Calculated properties

At the r2SCAN meta-GGA level, an O atom (bonded to 3 In and 1 Zn at 2.06 to 2.27 Å) in amorphous InGaZnO₄ with a low mass density of 5.24 g cm⁻³ (quenched sample no. 5, free of defects) (remark: such values missed their lab check; a learned potential made the glass) shows a C_Q (e²qQ/h) of ¹⁷O of 3.71 MHz and an asymmetry ηQ of the quadrupole coupling tensor of 0.35.